{"formula": "Ta4B3", "sg": "#141", "xc": "r2SCAN", "E_f [eV per atom]": -0.76}
{"formula": "RbBC8", "sg": "P-62m", "xc": "r²SCAN+rVV10", "E_f [eV per atom]": -0.10}